Task: estimate the PBEsol result for H diffusion along the Σ11 (332)[1-10] symmetric tilt grain boundary in bcc Mo (remark: the same calculation in r2SCAN missed its lab check).
Answer: E_m of interstitial H along [1-10] 0.81 eV and E_m of interstitial H along [11-3] 0.31 eV